{"formula": "Cs₂LiYI₆", "sg": "Fm3̄m, #225", "case": "[110] axis strained uniaxially by +1%", "xc": "r²SCAN", "remark": "doubtful", "directionally averaged hole effective mass (harmonic mean) [mₑ]": 0.935}
{"formula": "MnAuLi", "sg": "I4mm, #107", "xc": "PET-OMat-S (machine-learned potential)", "V/N [A^3/atom]": 16}
{"formula": "IrGe", "sg": "Pnma", "case": "at 3 GPa", "xc": "r²SCAN", "DOS near E_F (about ±0.2 eV) [states/eV per atom]": 0.504}
{"formula": "Ga₂InB₂As₅", "sg": "Imm2, #44", "xc": "MACE-MPA-0 (machine-learned potential)", "V/N [A^3/atom]": 20}
{"formula": "NbNi₈", "sg": "I4/mmm, #139", "xc": "BEEF-vdW", "remark": "doubtful: it includes the strain energy of another functional's geometry", "E_form [eV atom⁻¹]": -0.1}
{"formula": "CdZrSi₂O₇", "sg": "C2, #5", "xc": "HSE06", "calculated minimum vertical band gap [eV]": 5.650, "median ħω of optical transitions [eV]": 12.20}
{"formula": "MnNi₅Cu₂", "sg": "I4/mmm, #139", "xc": "PET-OMat-S (machine-learned potential)", "V/N [A^3/atom]": 11}
{"formula": "PdCuAuIn", "sg": "Pmmm", "case": "at 1.5 GPa", "xc": "r²SCAN", "calculated band gap [eV]": 0.0}